Si0.5Ge0.5(100)-(2 × 1) with singly H-capped dimer atoms and 4.9 × 10¹⁴ cm⁻² of H replaced by F, recoil ejection of SiF2 from the surface, single trajectory, recoil energy 5.502 eV, whole SiF2 group kicked along the outward surface normal, 2 Si–Si bonds to the surface, group's Si atom 3.01 Å below the topmost atom, 1.22 nm² cell, 0 K by r2SCAN molecular dynamics → magnetic moment summed over the atomic spheres of the SiF2 at 488.8 fs 0.00 μ_B, magnetic moment summed over the atomic spheres of the SiF2 at 572.8 fs 0.00 μ_B, magnetic moment summed over the atomic spheres of the SiF2 at 652.3 fs 0.00 μ_B